DFT results

Within DFT-r2SCAN, a sheet of VMn3Te8 (R-3m) (2 layers) is found to have a DOS near E_F (about ±0.2 eV) of 0.403 states/eV per atom, a spin polarization P close to the Fermi level of 70.63 % and a max. atomic spin moment m_s of 3.631 μB. hexagonal Ti3Ta3GeSi2 (#189) was studied in DFT-PBEsol, where its DOS near E_F (about ±0.4 eV) equals 0.778 states/eV per atom, its G_Hill equals 93.07 GPa, its Hill-averaged Young's modulus equals 239.6 GPa, its C11 equals 305.9 GPa, its C12 equals 115.8 GPa and its C13 equals 146.9 GPa. A neutral vacant sulfur site (VS) (site 4 of 4) in trigonal Cd5ZnS4Se2 (#156) (36-atom supercell, referenced to the pure elements) was studied in PET-OMat-S (machine-learned potential), where its defect formation energy equals 2.64 eV. A neutral oxygen interstitial (O_{i}) in orthorhombic Zr4CO (#30) (24-atom supercell, referenced to the pure elements) was studied in MS-PBEl (remark: doubtful: it includes the strain energy of another functional's geometry), where its defect formation energy equals -4.99 eV.